First-principles data

| Crystal | Space group | Case | Method | Work function [eV] |
|---|---|---|---|---|
| RuBe₄ | Cmcm | (010) surface | r²SCAN | 4.41 |
| Pt₆Si₅ | P2₁/m | (100) surface | r²SCAN | 4.60 |